Calculated properties

formula, symmetry, method, states at the Fermi level [per eV per atom]
Ru2AgBa3O9, P-3m1, r2SCAN, 0.50
Sc2GeTe, R-3m, r2SCAN, 0.13
Pt3IrBa2Ge4, P-4m2, r2SCAN, 0.50
PtFe2CrN, P4/mmm, r2SCAN, 0.47
NiCaPN, P4/nmm, r2SCAN, 0.37
Ce2Tc3Cu, C2/m, r2SCAN, 1.03
Rh3YSiB, P-6m2, r2SCAN, 0.29
GaAg3Sr2, Fmmm, r2SCAN, 0.73
Rh2CoV3, Cmmm, r2SCAN, 0.86
TcCdSr2O6, P-1, r2SCAN, 0.15
In2ZrY, Pmmm, r2SCAN, 0.53
Ca3Cu2In3, C2/m, r2SCAN, 0.49
Cr2WV, Fm-3m, r2SCAN, 0.51
Zn2CuRu, Fm-3m, r2SCAN, 0.25
Bi2MnZr3Hf3, P-62m, r2SCAN, 0.47
CuPdCaAs2, I-4m2, r2SCAN, 0.24
CaAg8Zn2, C2/m, r2SCAN, 0.25
strontium (Sr), R-3m, r2SCAN, 0.99
Li2CdSn, F-43m, r2SCAN, 0.035
Cu3CrS4, P-43m, r2SCAN, 0.29
Ga2YBa, P4/mmm, r2SCAN, 0.60
Ti2CuBi3, P-4m2, r2SCAN, 0.67
CrMo2V3, Cmmm, r2SCAN, 0.80
Ga6Rh4Ca, P-6m2, r2SCAN, 0.33
Pu3K5O12, P-62m, r2SCAN+U, 0.045
ZnPd6Co, P4/mmm, r2SCAN, 0.97
Ga4Pd2CaSr, Amm2, r2SCAN, 0.44
Ga2Pd2Ca3, Pbcm, r2SCAN, 0.41
ZnRh3Y4, P4/mmm, r2SCAN, 0.58
In3CuSc12, P4/mmm, r2SCAN, 0.74
AgMnHf2, P4/mmm, r2SCAN, 0.61
PaSe2S, P2_1/m, r2SCAN+rVV10, 0.56